First-principles data

BuPO3H2 adsorbed on amorphous SiO2 with 2.1 OSiMe3 and 2.1 OH per nm², coverage 0.69 per nm², intact by r2SCAN+rVV10 (remark: not checked against measurements; one small patch, and a learned potential made the glass; the surface is metastable, as it has a lower form) → adsorption energy (negative if bound) -1.48 eV